Calculated properties

According to r²SCAN+rVV10, isopropoxodimethylaluminium adsorbed on a full inhibitor layer of aniline (bound by aniline → C6H6N* + ½ H2; 1.9 per nm²) on clean ruthenium (0001) surface (supercell area of 1.57 nm²) (remark: not checked against measurements) has a molecular ΔE_ads (negative for binding) of -2.05 eV.

At the HISS level, the N_O defect in β-Ga₂O₃ (O site, CN = 3 (Ga), d_avg = 1.87 Å, M = 0 μB (q = +1), 1 μB (q = 0)) shows an offset ΔQ of the potential energy curve minima for charge states +1 and 0 of 4.39 amu^½ Å and a maximum displacement of any atom between the q = +1 and q = 0 geometries of 0.61 Å.

At the GGA-PBEsol level, interstitial B in InGaZnO4 [P2/m] (with its cations ordered, in the lowest form on its migration path) (remark: a rival form or path lies close; not checked against measurements) shows a defect relaxation volume in charge state +3 at EF = E_VBM of 19.2 Å^3 and a relaxation volume in charge state +3 with the Fermi level at the conduction band minimum of 29.1 Å^3.

At the r²SCAN ΔSCF on r²SCAN+rVV10 geometries level, an F atom (in a molecule with no bond to the surface; bonded to C; one of 6 alike) of intact adsorbed hexafluoroacetylacetone (enol) on amorphous SiO₂ surface at a coverage of 4.1 Si-CH₃ groups per nm² (adsorbate coverage of 0.69 per nm²) (remark: not checked against measurements; one small patch, and a learned potential made the glass; at best metastable, as a reacted form is lower) shows a chemical shift ΔEb of the F 1s photoelectron line against C-bonded F (1.34 Å from its heavy-atom neighbour) in hexafluoroacetylacetone vapour of -1.07 eV, an initial-state part of the F 1s shift (relative to F bonded to C in gaseous Hhfac, 1.34 Å from its heavy neighbour) of -0.36 eV and a final-state (screening) part of the F 1s shift (relative to F bonded to C in gaseous Hhfac, 1.34 Å from its heavy neighbour) of -0.71 eV.

At the optB88-vdW//rev-vdW-DF2 level, the decomposition of adsorbed MoCl₅ to adsorbed MoCl₄ and adsorbed Cl on the silicon-terminated (10-11) face of hexagonal MoSi₂ (remark: this method puts whole depositions too far uphill; the surface itself rearranges) shows a ΔE_rxn (species adsorbed separately) of -0.59 eV.

At the DD-RSH-CAM level, Si on Dy's site in C-type Dy2O3 (on the 24d site with 6 O neighbours at a mean 2.28 Å) (remark: this charge state isn't settled) shows a shortest Si–O bond length, q = +1 of 1.66 Å, a Si dopant offset from the lattice site at q = +1 of 0.35 Å, a shortest Si–O bond length, q = 0 of 1.64 Å, a Si dopant offset from the lattice site at q = 0 of 0.37 Å, a shortest Si–O bond length, q = -2 of 1.68 Å and a Si dopant offset from the lattice site at q = -2 of 1.06 Å.

According to ωB97M-V without VV10//ωB97X-D3(BJ), gaseous RuCl3Br (name: bromotrichlororuthenium) (remark: not checked against measurements; a ground state's spin is unsure) has a rotationally averaged electronic polarisability in the static limit of 16.8 Å^3.

At the PBEsol on rescaled r²SCAN geometries level, CuAl₂ [I4/mcm, No. 140] shows a bulk density of states at the Fermi energy of 0.327 states/(eV atom).

At the PBEsol on r²SCAN+rVV10 geometries level, an unsupported 5-cation-layer (111) slab cleaved from ferroelectric o-ZrO₂ (Pca21) (top and bottom surfaces each with 6 adsorbed H₂O per 46 Å² cell, polar direction c) (remark: not checked against measurements; includes the effect of the field from its faces' net charge) shows a surface excess energy per unit area relative to the parent crystal and gaseous H₂O at 0 K, averaged over both sides of -0.742 J m-2 and a ΔE vs. bulk m-phase (P21/c) and free H₂O at 0 K of -159.8 meV per cation.

At the r²SCAN level, a Zn atom (bonded to 4 O; 3.77 Å from the defect) at an O vacancy holding one H (charge -1; as H on metal; the missing O was bonded to 2 In and 1 Ga; nearest metals Ga at 1.8 Å, In at 1.8 Å, In at 2.0 Å, Ga at 3.2 Å and Ga at 3.2 Å) in amorphous In-Ga-Zn oxide (In:Ga:Zn = 1:3:2) (remark: such values missed their lab check; a learned potential made the glass; it may ionize in a larger cell; metals trap two of the electrons, and in HSE06 such forms are almost never as stable as charge +1) shows a C_Q(⁶⁷Zn) of 21.1 MHz and an asymmetry parameter of the nuclear quadrupole interaction of 0.47.

At the r²SCAN+rVV10 level, HfF₄ adsorbed on diamond(100)-(2×1) with one H on each dimer atom (associative (non-dissociative) adsorption at 0.99 nm⁻²) shows a shortest adsorbate–surface Hf–H distance of 2.65 Å and a largest change in Hf–F bond distance upon adsorption of 0.009 Å.

According to r²SCAN+rVV10, SiCl4 adsorbed on chlorinated α-Al2O3(0001), with 5.1 terminal Cl and 5.1 bridging OH per nm² (associative (non-dissociative) adsorption at 0.73 nm⁻²) has an E_def(surface) of 0.00 eV, a molecular deformation energy on adsorption of 0.00 eV, an interaction energy between the deformed adsorbate and the deformed surface of -0.23 eV, an E_ads,nl (nonlocal dispersion part of the adsorption energy) of -0.19 eV, an adsorption-induced change in zero-point energy of 0.01 eV and a largest harmonic wavenumber of the adsorbed species of 615 cm^-1.

According to r²SCAN+rVV10, Si DB with Si_2O backbonding near the SiO₂/Si(001) interface (1.2 Å into the Si from interface 1, total charge 0, reaction: Si• + NH3 → Si-NH2 + H) (remark: one path at one site in one model; the released atom ends up bonded, not free; an end point may not be fully relaxed; more than one step, with one saddle converged; not checked against measurements) has a forward reaction barrier of 0.37 eV.

At the r²SCAN level, cleavage along the (100) plane of Ir [Fm-3m, No. 225] (fracture between adjacent planes of atoms initially 1.92 Å apart) shows an unrelaxed separation energy at an opening displacement of 0.15 Å of 0.221 J m-2, an unrelaxed separation energy at an opening displacement of 0.3 Å of 0.760 J m-2, an unrelaxed separation energy at an opening displacement of 0.45 Å of 1.445 J m-2, an unrelaxed separation energy at an opening displacement of 0.52 Å of 1.784 J m-2, an unrelaxed separation energy at an opening displacement of 0.6 Å of 2.172 J m-2 and an unrelaxed separation energy at an opening displacement of 0.8 Å of 3.089 J m-2.

According to r²SCAN, the Σ11 (77-1)/(-5-57)[1-10] asymmetric tilt grain boundary in rock-salt TiN (remark: not checked against measurements) has a GBE of 2.447 J m-2 and an interface excess volume per area of 0.51 Å.

At the RPBE//r²SCAN+rVV10 level, the reaction triazole → C2H2N3* + H* (by N-H scission; triazole = 1,2,4-triazole) on clean tungsten (110) surface (supercell area of 1.13 nm²) (remark: not checked against measurements) shows a reaction energy from the separated reactants to the adsorbed products, with the surface annealed of -1.15 eV.